one Pb adatom on free-standing monolayer 1H-MoS$_{2}$ with one Mo replaced by Nb
functional: RPBE on r²SCAN+rVV10 geometries
remark: the same calculation in r2SCAN+rVV10 missed its lab check
depth of the deepest binding site below the free-atom energy (positive if bound): 1.97 eV
transition-state energy for penetration relative to the free atom: 6.40 eV
energy at the most stable site relative to an adatom on the pristine sheet: -1.37 eV
saddle-point energy for permeation through the sheet, relative to an adatom on the pristine sheet: 6.99 eV

CCHCHCCHC* dissociation into CCHCHC* and CHC* on Rh(111) with 4.0 preadsorbed CO per nm², 1.01 nm² cell
functional: harmonic transition-state theory on rev-vdW-DF2
remark: this method missed its lab check on clean surfaces' barriers
log10 of the forward rate constant in s⁻¹ at 200 °C: -0.6
log10 of the forward rate constant in s⁻¹ at 300 °C: 1.9
log10 of the forward rate constant in s⁻¹ at 400 °C: 3.7
log10 of the reverse rate constant in s⁻¹ at 300 °C, per site at unit coverages: 3.2

Pd at the Σ19 symmetric tilt grain boundary of bcc Mo with boundary plane (116) and tilt axis [1-10], one solute atom per 0.61 nm²
functional: r²SCAN
remark: only its sign was checked against measurements
Rice-Wang ΔW$_{sep}$ per solute, most favorable free-surface site on either side of the fracture (< 0 embrittling): -0.83 eV
change in work of separation per unit area (solute at its most stable site on either fracture surface): -0.22 J/m2

gallium arsenide (F-43m, cubic), O_i at the 30° As-core Shockley partial, Burgers vector 1/6⟨112⟩, line along ⟨110⟩, glide plane (111), core structure: glide set, with its core atoms paired along the line, one defect per 16.0 Å of line
functional: r²SCAN
remark: this method missed its lab check in Si
defect–dislocation interaction energy at defect charge q = 0, with attraction counted as positive: 0.81 eV
defect–dislocation interaction energy at defect charge q = -2, with attraction counted as positive: 1.73 eV

TiO$_{2}$ in the rutile structure with Dy on 1 of the Ti sites and F on 1 of the O sites in 16 formula units, lowest arrangement found, stress-free, space group Cm, the ideal rutile cell's axes a ≤ b
functional: PBEsol on r²SCAN+rVV10 geometries
remark: this method missed its lab check; the rutile cell can't hold a distortion that may lower it
ε$_{∞}$ along a: 6.71
ε$_{∞}$ along b: 6.69
ε^∞_cc: 7.94

aqueous conversion of [TaO(C2H3O2)2(OH)2(H2O)]⁻ (distorted octahedral, singlet, ligand bound by 2 carboxyl O) to [TaO(C2H3O2)2(OH)2]⁻ (pentagonal bipyramidal, singlet, ligand bound by 4 carboxyl O), balanced by liquid water; ligand, in any protonation state: acetate
functional: r²SCAN-D4/SMD//B3LYP-D4 with no outer waters
remark: not checked against measurements
change in standard Gibbs free energy at 25 °C: 4.8 kJ/mol

SiO2 on 3C-SiC(001), mean line of the regular O atoms inside the amorphous SiO2 in a stack
functional: PBEsol on HSE06 geometries
remark: one small model of the interface
site-to-site standard deviation of the initial-state O 1s binding energy shift: 0.16 eV

decomposition of chemisorbed or physisorbed SiI$_{2}$CH$_{2}$CHCH$_{2}$ to surface-bound SiICH$_{2}$CHCH$_{2}$ and I on Co/Si-terminated CoSi$_{2}$(110)
functional: rev-vdW-DF2
TS Si···I distance (bond cleavage): 2.87 Å
TS imaginary mode frequency with a frozen slab (absolute value): 25 cm-1
net Bader charge of the adsorbate at the transition state: -1.16 e
ZPE(TS) − ZPE(reactant state): -0.01 eV

NbC (Fm-3m), N trapped at a vacancy of Nb, N next to 5 Nb, host C displaced off the lattice sites
functional: RPBE on rescaled r²SCAN geometries
remark: not checked against measurements
binding energy of interstitial nitrogen to the vacancy excluding ZPE (positive for attraction): 3.74 eV
E$_{b}$(N–vacancy) for interstitial N (positive = bound, incl. r²SCAN ZPE): 3.77 eV

the reaction Ru(C6H6)(tmm)* → Ru(tmm)* + C6H6* on Ru(0001) precovered with 7.5 NH per nm², 1.59 nm² cell, tmm: trimethylenemethane
functional: r²SCAN+rVV10//rev-vdW-DF2
remark: the same calculation in rev-vdW-DF2 missed its lab check on clean surfaces' barriers; the layer has a lower arrangement that the search missed; the path may rise further; any barrier to entering the layer is left out; only an estimate, as no saddle converged
transition-state energy relative to the gas-phase reactant: -0.25 eV

Ir(111), with a quarter layer of O in fcc hollows (2×2), band of the symmetric C-H stretch of CH3 bonded to Pt (3 modes per cell) at the reacting site after the step Pt(MeCp)Me3 → C9H15Pt* + H* (Pt(MeCp)Me3 dissociates at a C-H bond of the ring's methyl), 1.0 nm² cell
functional: rev-vdW-DF2
remark: such values missed their lab check in r2SCAN+rVV10; the product may have lower forms
ω$_{harm}$ (intensity-weighted mean): 2947 cm-1

amorphous indium gallium oxide with an atomic In:Ga ratio of 1:2, In atom (neighbours O at 2.10, 2.11, 2.12, 2.13, 2.21 and 2.40 Å; nearest metal Ga at 3.13 Å; 4.81 Å from the defect) at an O vacancy (charge +1; the missing O was bonded to 1 In and 2 Ga; nearest metals Ga at 1.6 Å, In at 1.8 Å, Ga at 2.6 Å, Ga at 3.3 Å and In at 3.4 Å)
functional: LAK on r²SCAN geometries
remark: a learned potential made the glass; this form is never the stable one in HSE06
s-orbital spin population in the atom's PAW sphere: 0.002 electrons
p-orbital spin population in the atom's PAW sphere: 0.002 electrons
local d spin magnetization in the PAW sphere: 0.001 electrons

unpassivated (110) face of rutile-structured TiO$_{2}$, ordered monolayer of the carboxylic acid C9H18O2 (R-COOH → RCOO* + H*, R = octyl, H* on a surface anion), 5.23 molecules per nm², 2 per cell
functional: BEEF-vdW on rev-vdW-DF2 geometries
remark: not checked against measurements; sensitive to the slab's thickness; not every molecule is bonded to the surface; protons moved, so the layer isn't quite the equation's product
reaction energy per molecule relative to the uncoated surface and gas-phase molecules (negative = favorable): -1.43 eV

anatase TiO$_{2}$ (I41/amd) doped with Sb on 1.56% of the Ti sites (4.6×10²⁰ cm⁻³), periodic array of neutral dopants, at the undoped r2SCAN lattice, no spin-orbit coupling
functional: TASK on r²SCAN geometries
remark: the same calculation in HSE06 missed its lab check
E$_{F}$ relative to the VB edge: 3.251 eV
electron optical mass: 0.829 m_e
bare plasma energy: 0.872 eV

Ru/o-HfO$_{2}$/Ru stack in short circuit ((111)-oriented Pca2_1 film, (0001)-oriented metal), 6 cation planes thick, hcp Ru strained to fit the film, abrupt single-domain model, polarization counted from cubic fluorite, with 1 O added for each outermost cation at its top interface, polarized toward the top interface
functional: r²SCAN+rVV10
remark: not checked against measurements
out-of-plane zero-field polarization of the structure at the film center, relative to cubic fluorite: 39.6 μC cm⁻²
D (mid-film): 42.3 μC cm⁻²
out-of-plane strain at the film centre with respect to bulk constrained to the same in-plane lattice: 0.0 %
mean out-of-plane polar shift between the cation and anion sublattices in the bulk: 0.17 Å

bare (0001)-oriented cobalt surface, surface Co atom (bonded to H and 9 Co, and to Al of the adsorbate; level with the adsorbate-free surface's top heavy atom) beside the adsorbed product of the step AlHMe2 → AlMe2* + H*, coverage 1.19 per nm²
functional: r²SCAN ΔSCF on r²SCAN+rVV10 geometries
remark: its lab check passed, but had no case like this; the product may have lower forms; about the mean of a spin-split line
Co 2p3/2 binding energy shift relative to the substrate peak: -0.04 eV
initial-state Co 2p3/2 chemical shift referenced to the substrate signal: -0.13 eV
Co 2p3/2 final-state shift vs. the substrate line: 0.09 eV